Calculated properties

r2SCAN molecular dynamics predicts that the recoil ejection of F from the surface of hydroxylated monoclinic HfO2(001), with 7.6 bridging OH per nm², then modified (added HF: 0.9 per nm²) (1.06 nm² slab at 0 K, F launched at 8.409 eV along the outward normal from 0.08 Å below the top atom, 1 bond to substrate Hf, single run) (remark: the fragment may still share charge with the slab where its flight was stopped) has an out-of-plane kinetic energy of the fluorine atom at 5.95 fs of 7.43 eV, an out-of-plane kinetic energy of the fluorine atom at 12.42 fs of 6.12 eV, an out-of-plane kinetic energy of the fluorine atom at 18.31 fs of 5.22 eV, an out-of-plane kinetic energy of the fluorine atom at 25.99 fs of 4.39 eV, an out-of-plane kinetic energy of the fluorine atom at 34.31 fs of 3.79 eV and an out-of-plane kinetic energy of the fluorine atom at 41.67 fs of 3.40 eV.